Calculated properties

La2InGaC2O2 (space group P3m1) by HSE06 → theoretical smallest direct gap 2.305 eV
InB3NP3 (space group Pm), external pressure of 12 GPa by GFN1-xTB (tight binding) → volume 12 Å³/atom
cubic CsPbBr3 (space group Pm-3m) by PET-MAD-S 1.6 (machine-learned potential) → longitudinal speed of sound in a polycrystal 2.598 km/s, transverse speed of sound in a polycrystal 1.347 km/s, elastic Debye temperature 129.3 K
Mg2Pb2SSe3 (space group P4mm), external pressure of 6 GPa by HSE06 → lattice constant a 4.017 Å, lattice constant c 11.15 Å, density 6.755 g/cm³, mean distance to the nearest neighbour 2.628 Å, shortest distance from S to its first shell of neighbours 2.499 Å, longest distance from S to its first shell of neighbours 2.499 Å
RbYS2 (space group R-3m) by PBEsol → lowest optical phonon at the zone centre (negative if imaginary) 78.07 cm⁻¹, mean electronic relative permittivity 5.021, long-wavelength refractive index (mean over directions) 2.241, birefringence (extraordinary less ordinary index) -0.247
Ba2GdSbO6 (space group Fm-3m) by PBEsol+U+SOC → largest spin moment on one atom 6.799 μB, largest orbital moment on one atom, in size 0.008 μB
Re2Nb2S7Te (space group Pm), uniaxial [010] strain of +0.5% by HSE06+D3 → lattice constant a 5.521 Å, lattice constant b 3.219 Å, lattice constant c 12.88 Å, density 6.601 g/cm³, mean distance to the nearest neighbour 2.407 Å, shortest distance from Re to its first shell of neighbours 2.372 Å
PtCoO2 (space group R-3m) by SevenNet-0 (machine-learned potential) → volume 11 Å³/atom
Al3Se4 (space group R-3m), in the unit cell of In3Se4 by r2SCAN+D3(BJ) → density of states within about 0.2 eV of the Fermi level 0.180 states/eV per atom
In5AlGa2PAs7 (space group Pm), -4.5% biaxial strain in the (100) plane by PBEsol → volume 24 Å³/atom
Li2HfF6 (space group P312) by SCAN (remark: doubtful: it includes the strain energy of another functional's geometry) → formation energy -3.7 eV/atom
Ti2I5Br (space group Amm2), +3% equibiaxial strain in (001), other strain components zero by HSE06+D3 → theoretical band gap 1.6 eV